Compound & Symmetry & Case & Functional & Remark & Phonon frequency f_50 at 50% of the accumulated κ$_{ph}$ [THz] & Phonon mean free path at 50% cumulative thermal conductivity [nm] \\
\hline
zinc-blende GaP & F-43m & interstitial F, charge -1, no free-carrier scattering, 1e20 defects/cm³, 300 K, relaxation-time approximation & r²SCAN + T-matrix and Boltzmann transport & this method missed its lab check on dopants that give free carriers; the defect's scattering is probably a little low & 1.6 & 590 \\
β-N$_{4}$Si$_{3}$ & - & substitutional Mg on the Si site, charge state -2, free-carrier scattering neglected, defect concentration 1 × 10²⁰ cm⁻³, T = 300 K, RTA & HSE06 (partly with r²SCAN force constants) + T-matrix and Boltzmann transport & the same calculation in r2SCAN missed its lab check on dopants that give free carriers; the defect's scattering is probably a little low; this method makes the pure crystal's conductivity far too high & 3.4 & 450 \\
diamond cubic Si & Fd-3m & interstitial K, charge +1, no free-carrier scattering, 1e20 defects/cm³, 300 K, relaxation-time approximation & HSE06 (partly with r²SCAN force constants) + T-matrix and Boltzmann transport & the same calculation in r2SCAN missed its lab check on dopants that give free carriers & 1.5 & 2200 \\
GaInO$_{4}$Zn & R3m & substitutional Sc on the In site, ordered crystal model, 1E20/cm3 uncharged defects, 300 K, relaxation-time approx. & PBEsol (partly with r²SCAN force constants) + T-matrix and Boltzmann transport & the same calculation in r2SCAN missed its lab check; the real, disordered material conducts heat much less well & 1.6 & 200 \\
3C-CSi & F$\bar{4}$3m & substitutional Ga on the C site, charge state -1, free-carrier scattering neglected, defect concentration 1 × 10²⁰ cm⁻³, T = 300 K, RTA & PBEsol (partly with r²SCAN force constants) + T-matrix and Boltzmann transport & the same calculation in r2SCAN missed its lab check on dopants that give free carriers; the defect's scattering is probably a little low; may not be converged in the phonon mesh & 2.0 & 1700 \\
diamond (C) & - & substitutional S atom, q = +1, S = 1/2, n$_{def}$ = 1 × 10²⁰ cm⁻³, T = 300 K, RTA solution, no scattering by free electrons or holes & PBEsol (partly with r²SCAN force constants) + T-matrix and Boltzmann transport & the same calculation in r2SCAN missed its lab check on dopants that give free carriers; leaves out scattering by the defect's spin or reorientation; from a small supercell, whose images affect the defect strongly; the force constants are rough & 5.2 & 1400 \\
AlN & - & substitutional Sn on the Al site, charge state +1, free-carrier scattering neglected, defect concentration 1 × 10²⁰ cm⁻³, T = 300 K, RTA & r²SCAN + T-matrix and Boltzmann transport & this method missed its lab check on dopants that give free carriers; the defect's scattering is probably a little low & 6.3 & 76 \\
β-Ga$_{2}$O$_{3}$ & C2/m & substitutional Zn on the Ga site, Ga(tet) site, q = -1, N$_{defect}$ = 1e20 cm^-3, T = 300 K, BTE-RTA, no scattering by free carriers & PBEsol (partly with r²SCAN force constants) + T-matrix and Boltzmann transport & the same calculation in r2SCAN missed its lab check on dopants that give free carriers; the defect's scattering is probably a little low & 2.2 & 74 \\
sapphire (Al$_{2}$O$_{3}$) & - & substitutional Y on the Al site, defect charge q = 0, n$_{def}$ = 1 × 10^20 cm^-3, T = 300 K, RTA solution & HSE06 (partly with r²SCAN force constants) + T-matrix and Boltzmann transport & the same calculation in r2SCAN missed its lab check & 4.7 & 39 \\
MgO & - & substitutional Cu on the Mg site, charge state -1, free-carrier scattering neglected, defect concentration 1 × 10²⁰ cm⁻³, T = 300 K, RTA & PBEsol (partly with r²SCAN force constants) + T-matrix and Boltzmann transport & the same calculation in r2SCAN missed its lab check on dopants that give free carriers; the defect's scattering is probably a little low & 6.5 & 28 \\
zinc-blende BP & F$\bar{4}$3m & Cr interstitial defect, defect charge q = 0, n$_{def}$ = 1 × 10^20 cm^-3, T = 300 K, RTA solution & PBEsol (partly with r²SCAN force constants) + T-matrix and Boltzmann transport & the same calculation in r2SCAN missed its lab check; from a small supercell, whose images affect the defect strongly & 3.2 & 890 \\
wurtzite InN & P63mc & interstitial H, charge +1, no free-carrier scattering, 1e20 defects/cm³, 300 K, relaxation-time approximation & HSE06 (partly with r²SCAN force constants) + T-matrix and Boltzmann transport & the same calculation in r2SCAN missed its lab check on dopants that give free carriers; the defect's scattering is probably a little low; from a small supercell, whose images affect the defect strongly; rough, as an atom is too loosely held to be harmonic & 1.7 & 310 \\
cubic AsB & - & substitutional Fe on the B site, charge state +1, free-carrier scattering neglected, defect concentration 1 × 10²⁰ cm⁻³, T = 300 K, RTA & HSE06 (partly with r²SCAN force constants) + T-matrix and Boltzmann transport & the same calculation in r2SCAN missed its lab check on dopants that give free carriers; from a small supercell, whose images affect the defect strongly & 3.7 & 220 \\
zinc-blende AlP & - & substitutional Zn on the Al site, charge state -1, free-carrier scattering neglected, defect concentration 1 × 10²⁰ cm⁻³, T = 300 K, RTA & HSE06 (partly with r²SCAN force constants) + T-matrix and Boltzmann transport & the same calculation in r2SCAN missed its lab check on dopants that give free carriers; the defect's scattering is probably a little low & 2.4 & 140 \\
wurtzite GaN & P63mc & Si on Ga's site, charge +1, no free-carrier scattering, 1e20 defects/cm³, 300 K, relaxation-time approximation & r²SCAN + T-matrix and Boltzmann transport & this method missed its lab check on dopants that give free carriers; the defect's scattering is probably a little low & 2.4 & 740 \\
AsGa & - & Mo interstitial defect, defect charge q = 0, n$_{def}$ = 1 × 10^20 cm^-3, T = 300 K, RTA solution & r²SCAN + T-matrix and Boltzmann transport & this method missed its lab check & 1.3 & 280 \\
zinc-blende InP & F-43m & Sb on In's site, charge +1, 1 unpaired electron, no free-carrier scattering, 1e20 defects/cm³, 300 K, relaxation-time approximation & HSE06 (partly with r²SCAN force constants) + T-matrix and Boltzmann transport & the same calculation in r2SCAN missed its lab check on dopants that give free carriers; the defect's scattering is probably a little low; leaves out scattering by the defect's spin or reorientation; from a small supercell, whose images affect the defect strongly & 1.7 & 190 \\
cassiterite (O$_{2}$Sn) & - & substitutional Zn on the Sn site, charge state -2, free-carrier scattering neglected, defect concentration 1 × 10²⁰ cm⁻³, T = 300 K, RTA & r²SCAN + T-matrix and Boltzmann transport & this method missed its lab check on dopants that give free carriers; the defect's scattering is probably a little low; the change in the bonds probably reaches beyond the atoms calculated & 2.8 & 81 \\
OZn & - & substitutional Se on the O site, defect charge q = 0, n$_{def}$ = 1 × 10^20 cm^-3, T = 300 K, RTA solution & r²SCAN + T-matrix and Boltzmann transport & this method missed its lab check & 2.2 & 66 \\
zinc-blende GeSi & - & B interstitial defect, ordered model, q = +1, n$_{def}$ = 1×10²⁰ cm⁻³, T = 300 K, BTE-RTA without phonon-carrier scattering & r²SCAN + T-matrix and Boltzmann transport & this method missed its lab check on dopants that give free carriers; the real, disordered material conducts heat much less well & 1.7 & 1200 \\
monoclinic HfO$_{2}$ & P2$_{1}$/c & substitutional H on the O site, O_3c site, defect charge +1, N$_{def}$ = 1×10²⁰ cm⁻³, scattering by carriers omitted, BTE-RTA, 300 K & r²SCAN + T-matrix and Boltzmann transport & this method missed its lab check on dopants that give free carriers; the defect's scattering is probably a little low; the host's anharmonic force constants fit less well than usual & 2.2 & 39 \\